1. neptunium osmium boride NpOsB4 [Cmmm, no. 65], hydrogen at an interstitial site (H_i): DFT (r2SCAN) binding energy of a single interstitial H atom -1.18 eV, ΔV on adding one H atom 3.0 Å^3, change in total magnetization of the cell upon insertion of one H atom 0.04 Bohr magnetons
2. AlOF [P2_1/c, no. 14]: TASK theoretical smallest vertical gap minus fundamental gap at the TASK level 0.00 eV
3. chalcopyrite CuGaS2, (101) surface: DFT (r2SCAN) specific surface energy 0.59 J/m2
4. Sc3AgN [Pm-3m]: DFT (r2SCAN) D_calc 4.93 g/cc, energy relative to competing phases 26 meV atom⁻¹, atomisation energy per atom 4.95 eV atom⁻¹, D(EF) 0.70 per eV per atom
5. CeB2C [R-3m, no. 166]: r2SCAN+rVV10 maximum magnetic moment on an individual atom 0.57 Bohr magnetons, spontaneous magnetization 0.00 T, magnitude of the spin polarisation P at the Fermi energy 0.0 %, energy by which FM order is favored over the best competing order -10 meV per magnetic atom
6. In2AsSb strained by +0.5% and capped with GaIn3As4, cation layer first: LDA (remark: positive if it keeps its carrier in the second material) valence band discontinuity 0.0886 eV, ΔECB -0.227 eV
7. BaSiN2 [Cmce]: r2SCAN+rVV10 ΔEf -1.45 eV atom⁻¹
8. potassium uranium oxide K4UO5 [P-1, no. 2], oxygen-site nitrogen (N_O): the study of a defect (r2SCAN, against HSE06's band edges) E_form (mid-gap Fermi level, growth conditions favoring the defect) 2.03 eV